Calculated properties

At the MACE-MPA-0 (machine-learned potential) level, ordered Zr0.5Ti0.5VO4 (Cm, #8) shows a shear modulus (Hill average) of 49.02 GPa and a Young's modulus (Hill average) of 131.6 GPa.
When CdS (P63mc) is measured, the Young's modulus is 42 GPa. When CdS (hexagonal, P63mc) is measured, the shear modulus is 15 GPa (polycrystal, 293 K). At the r2SCAN+rVV10 level, rock-salt cadmium monosulfide (Fm-3m, #225) shows a shear modulus (Hill average) of 40.08 GPa, a Young's modulus (Hill average) of 104.1 GPa, an elastic constant C11 of 146.9 GPa, an elastic constant C12 of 55.74 GPa and an elastic constant C44 of 36.77 GPa.
At the optB88-vdW level, cubic lanthanum gallium oxide shows a shear modulus (Hill average) of 108.2 GPa, a Young's modulus (Hill average) of 270.5 GPa, an elastic constant C11 of 318.1 GPa, an elastic constant C12 of 111.5 GPa and an elastic constant C44 of 111.6 GPa.
At the MACE-MPA-0 (machine-learned potential) level, ordered In0.5Ga0.5AlSe3 (R3, #146) shows a shear modulus (Hill average) of 17.42 GPa, a Young's modulus (Hill average) of 47.60 GPa, an elastic constant C11 of 92.92 GPa, an elastic constant C12 of 56.65 GPa, an elastic constant C13 of 33.96 GPa and an elastic constant C33 of 99.34 GPa.
According to PET-OMAD-S (machine-learned potential), Cd4S3Te (R-3m) has a shear modulus (Hill average) of 29.40 GPa, a Young's modulus (Hill average) of 77.52 GPa, an elastic constant C11 of 105.7 GPa, an elastic constant C12 of 50.41 GPa, an elastic constant C13 of 55.14 GPa and an elastic constant C33 of 108.3 GPa.
According to SevenNet-l3i5 (machine-learned potential), Mg3CdZn2O6 (P3m1, #156) has a shear modulus (Hill average) of 36.03 GPa, a Young's modulus (Hill average) of 97.73 GPa, an elastic constant C11 of 166.4 GPa, an elastic constant C12 of 91.36 GPa, an elastic constant C13 of 85.78 GPa and an elastic constant C33 of 161.6 GPa.
At the CHGNet 0.3.0 (machine-learned potential) level, La2CoAlO6 (P4/mmm, #123) shows a shear modulus (Hill average) of 70.04 GPa, a Young's modulus (Hill average) of 180.8 GPa, an elastic constant C11 of 224.4 GPa, an elastic constant C12 of 117.8 GPa, an elastic constant C13 of 104.4 GPa and an elastic constant C33 of 199.2 GPa.
According to DFT-PBEsol, Cs2LiGaCl6 (Fm-3m, #225) has a shear modulus (Hill average) of 13.57 GPa, a Young's modulus (Hill average) of 34.59 GPa, an elastic constant C11 of 37.55 GPa, an elastic constant C12 of 19.59 GPa and an elastic constant C44 of 17.89 GPa.